Calculated properties

Task: estimate the HSE12s result for C6 Mo1 Si4 W1 in P3m1.
Answer: calculated band gap Eg 0.00 eV

Q: What does optPBE-vdW give for As1 In6 N1 P4 in P3m1 (P = 2 GPa)?
A: The calculated band gap Eg is 0.00 eV.

Q: What does r²SCAN give for O3 Re1 Zn1 in R-3?
A: The calculated band gap Eg is 0.80 eV.

Task: estimate the HSE12s+SOC result for S2 Se1 Sn4 Te1 in Cm.
Answer: calculated band gap Eg 0.00 eV

Q: What does HISS give for Ga4NP2Sb in P3m1 (-1% uniaxial strain along [1-100])?
A: The calculated band gap Eg is 0.00 eV.

Task: estimate the v2-sregTM result for Bi2 Br1 O4 Tm1 in P4/mmm ((001) biaxial strain, ε∥ = +1.5%, ε⊥ = 0).
Answer: calculated band gap Eg 0.00 eV

Q: What does GGA-PBEsol give for ScWN3 in R3c?
A: The calculated band gap Eg is 1.42 eV.

Task: estimate the HSE result for Cs1 I5 In4 in I4/m.
Answer: calculated band gap Eg 2.52 eV

Task: estimate the HSE result for Ge1 Si4 Sn1 in I-4m2 (shear strain of +2.4% between the [110] and [001] directions).
Answer: calculated band gap Eg 0.82 eV

Q: What does HSE give for Ga1 Li1 Sc2 in I4/mmm?
A: The calculated band gap Eg is 0.00 eV.

Task: estimate the r²SCAN result for pyrite ferrous disulfide.
Answer: calculated band gap Eg 0.91 eV

Q: What does r2SCANh give for As2 P1 Rb1 Sr3 Zn1 in Pmm2?
A: The calculated band gap Eg is 0.17 eV.